r2SCAN+rVV10 shifted to the HSE06 gap run on Bi2TeS2 (space group R-3m) finished: refractive index at 589 nm (across c) = 6.67, refractive index at 589 nm (along c) = 5.40
HSE run on Ba2TiSe4 (space group Pnma) finished: calculated band gap = 2.4 eV
r²SCAN run on Sc2Pt2Ag (space group P4/mbm) finished: permittivity at 633 nm (ε1) = -7.5, permittivity at 633 nm (ε2) = 11
r²SCAN run on Sr3AlN3 (space group P21/c) finished: field gradient Vzz (Al) = 1.84 ×10²¹ V/m², field gradient's asymmetry (Al) = 0.13, quadrupole coupling size (Al) = 6.52 MHz, highest NQR line (Al) = 1.95 MHz
r2SCAN+rVV10 run on La4Rh2I (space group R-3m) finished: electrons per atom (filled shells, I 5p) = 5.2, band centre from the Fermi level (filled shells, I 5p) = -5.13 eV
r²SCAN run on CaMg3Rh4 (space group P4/mmm) finished: absorption of a small sphere in water (400 to 700 nm) = 26 μm²/μm³, absorption of a small sphere in water (700 to 1350 nm) = 5.7 μm²/μm³
HSE run on SrCdMn2F8 (space group Cmmm) finished: calculated band gap = 4.1 eV
r²SCAN run on Hf3Fe2Ga6 (space group Pmmn) finished: electrons per atom (filled shells, Ga 4p) = 2.3, band centre from the Fermi level (filled shells, Ga 4p) = -3.70 eV
r2SCAN + spin-orbit coupling run on Na4InSbO6 (space group C2) finished: valence spin splitting = 9 meV, conduction spin splitting = 0.00 meV
r2SCAN+rVV10 run on In2BiSb (space group P-4m2) finished: states at the Fermi level = 0.005 per eV per atom
r2SCAN+rVV10 run on CsPbErCl6 (space group P312) finished: distance to the next valence band = 0.74 eV
r2SCAN+rVV10 run on RbAu4TlP2 (space group I-4) finished: distance to the next valence band = 0.00 eV
r²SCAN run on RbLuP2S6 (space group P-1) finished: electrons per atom (filled shells, Rb 4p) = 6.0, band centre from the valence band top (filled shells, Rb 4p) = -9.63 eV, electrons per atom (filled shells, Lu 5d) = 1.7, electrons per atom (filled shells, Lu 4f) = 14, band centre from the valence band top (filled shells, Lu 4f) = -4.15 eV, electrons per atom (filled shells, P 3p) = 2.9
r²SCAN run on CaNi2Sb2 (space group P4/nmm) finished: reflectance (450 nm) = 35 %, reflectance (550 nm) = 37 %, reflectance (633 nm) = 44 %, reflectance (650 nm) = 47 %
r²SCAN run on HfVB3 (space group Cmcm) finished: mean Bader basin volume (Hf) = 10.8 Å³, mean Bader basin volume (V) = 9.7 Å³, mean Bader basin volume (B) = 9.2 Å³
r²SCAN run on Sc4Ru2PtSn (space group R-3m) (remark: metallic, and in good metals electrons carry most of the heat) finished: bulk over shear modulus = 2.70, longitudinal sound speed = 4.98 km/s, transverse sound speed = 2.48 km/s, mean sound speed = 2.78 km/s, Debye temperature = 317 K, minimum lattice thermal conductivity = 0.81 W/(m K)